First-principles data

At the rev-vdW-DF2//r²SCAN+rVV10 level, the reaction Co* + 2 F* + HCl(g) → Co vacancy + CoFCl(g) + HF(g) at a top Co atom (originally bonded to 5 F) on (110)-oriented CoF₂ surface (1.25 nm² slab cell) (remark: r2SCAN+rVV10 missed its lab check on which materials etch; its electronic state is in doubt) shows an overall reaction energy per atom removed of 2.81 eV.
According to ωB97M-V//r²SCAN+rVV10, the etch reaction SrF2(s) + NH3(g) → SrF2(NH3)(g) of solid SrF₂ in Fm-3m (remark: only r2SCAN+rVV10 has a lab check's verdict) has an overall reaction energy per atom removed of 3.78 eV.
At the HSE06-D3(BJ)//r²SCAN+rVV10 level, the reaction Pd* + 2 Cl* + 2 H(Me2amd)(g) → Pd vacancy + Pd(Me2amd)2(g) + 2 HCl(g) (Me2amd = N,N'-dimethylacetamidinate) at a top Pd atom (originally bonded to 4 Cl) on (110)-oriented α-PdCl₂ (1.55 nm² slab cell) (remark: r2SCAN+rVV10 missed its lab check on which materials etch) shows an overall reaction energy per atom removed of 4.81 eV.
According to ωB97M-V//r²SCAN+rVV10, the reaction Cd* + 2 F* + 2 C2H6(g) → Cd vacancy + Cd(C2H5)2(g) + 2 HF(g) at a top Cd atom (originally bonded to 7 F) on (111)-oriented CdF₂ surface (1.50 nm² slab cell) (remark: r2SCAN+rVV10 missed its lab check on which materials etch) has an overall reaction energy per atom removed of 6.36 eV.
According to rev-vdW-DF2//r²SCAN+rVV10, the etch reaction FeCl2(s) + TMEDA(g) → FeCl2(TMEDA)(g) (TMEDA = tetramethylethylenediamine) of solid FeCl₂ in C2/m (remark: only r2SCAN+rVV10 has a lab check's verdict) has an overall reaction energy per atom removed of -0.16 eV.
According to rev-vdW-DF2//r²SCAN+rVV10, the reaction Ge* + 4 Hhfac(g) → Ge vacancy holding 4 H + Ge(hfac)4(g) at a top Ge atom (originally bonded to 5 O) on adsorbate-free rutile-type GeO₂(110) (1.43 nm² slab cell) (remark: r2SCAN+rVV10 missed its lab check on which materials etch; sensitive to the slab's thickness) has an overall reaction energy per atom removed of -0.66 eV.
According to HSE06-D3(BJ)//r²SCAN+rVV10, the reaction Zr* + 4 F* + 4 C2H6(g) → Zr vacancy + Zr(C2H5)4(g) + 4 HF(g) at a top Zr atom (originally bonded to 6 F) on amorphous form of ZrF₄ (1.39 nm² slab cell) (remark: r2SCAN+rVV10 missed its lab check on which materials etch; one site of one small amorphous model) has an overall reaction energy per atom removed of 12.58 eV.
According to HSE06-D3(BJ)//r²SCAN+rVV10, the reaction Ti* + 4 F* + NH3(g) → Ti vacancy + TiF4(NH3)(g) at a top Ti atom (originally bonded to 4 O and 2 F) on anatase TiO₂(101) fluorinated to 10.3 F per nm² (1.16 nm² slab cell) (remark: not checked against measurements) has an overall reaction energy per atom removed of 2.80 eV.